When Hf2Tl3C in P-3m1 is calculated with r2SCAN+rVV10, the net magnetization is 0.00 μB/atom. When NdThP3Se in P21/m is calculated with GGA-PBEsol (remark: 4f moments left out), the net magnetization is 0.00 μB/atom. We ran r²SCAN on Ca(OH)2 (calcium hydroxide) in P-3m1 and found that its net magnetization is 0.00 μB/atom. We ran r²SCAN on ordered Ba0.5Ca0.5F2 in R-3m and found that its net magnetization is 0.00 μB/atom. We ran HSE06+D3 on HgInIO6 in P321 and found that its net magnetization is 0.00 μB/atom. We ran r²SCAN on Y2ThCu4 in Imm2 and found that its net magnetization is 0.07 μB/atom. We ran r²SCAN on double perovskite BYNO and found that its net magnetization is 0.00 μB/atom. When HfCuGe2 in P4/nmm is calculated with r²SCAN, the net magnetization is 0.00 μB/atom. When FeHf2Te2 in R3m is calculated with r2SCAN+rVV10, the net magnetization is 0.12 μB/atom. We ran r2SCAN+rVV10 on LiCaPt2Al2 in P-3m1 and found that its net magnetization is 0.00 μB/atom. We ran r²SCAN on Pd3CdH2 in Cmmm and found that its net magnetization is 0.00 μB/atom. We ran GGA-PBEsol on Na3Si5B3O16 in P63 and found that its net magnetization is 0.00 μB/atom.